Computed values

According to RPBE//rev-vdW-DF2, CH₃N(CH₃)CH₂C(CH₃)O on the Al-terminated (101̄1) surface of Ni₂Al₃ (remark: the same calculation in rev-vdW-DF2 missed its lab check on binding energies) has a ΔG_ads (harmonic approximation, 200 °C, 10 Pa) of -0.11 eV, a ΔG_ads (harmonic approximation, 300 °C, 10 Pa) of 0.22 eV and a ΔG_ads (harmonic approximation, 400 °C, 10 Pa) of 0.55 eV.